First-principles data

crystal  space group  case  method  POP share of the total electron scattering rate at 300 K (pure crystal) [%]  electron POP scattering rate at 300 K (undoped crystal) [per ps]  electrical conductivity σ calculated with AMSET for 10¹⁹ cm⁻³ electron doping at 300 K [S/cm]  thermoelectric power from AMSET for 10¹⁹ electrons/cm³ at 300 K [μV K⁻¹]
LuYCBr2  No. 156  temperature: 300, bands: hse06, carriers: electrons, doping: 19  AMSET (r2SCAN's bands fitted to HSE06's, with spin-orbit coupling)  97  67.9  107  -305